Computed values

An ordered monolayer of the sulfonic acid C8H18O3S (R-SO3H → RSO3* + ½ H2, R = octyl) on adsorbate-free Ir(111) surface (4.49 molecules per nm², 2 per cell) was studied in rev-vdW-DF2 (remark: this kind of calculation missed its lab check; such changes were mostly too negative), where its change in work function after coating (Δφ) equals -1.98 eV.

An ordered monolayer of the thiol C10H5F17S (R-SH → RS* + H*, R = 1H,1H,2H,2H-perfluorodecyl, H* on a surface anion) on bare tetragonal SrTiO3(001), SrO-ended (1.65 molecules per nm², 1 per cell) was studied in BEEF-vdW on rev-vdW-DF2 geometries (remark: this kind of calculation missed its lab check; such changes were mostly too negative), where its work function change upon coating (vacuum level shift, no band bending) equals 0.98 eV.

An ordered monolayer of the thiol C7H8S (R-SH → RS* + ½ H2, R = benzyl) on bare Pt(111) (3.75 molecules per nm², 1 per cell) was studied in optB88-vdW on rev-vdW-DF2 geometries (remark: this kind of calculation missed its lab check; such changes were mostly too negative; noisy by about 0.05 eV), where its change in work function after coating (Δφ) equals -2.01 eV.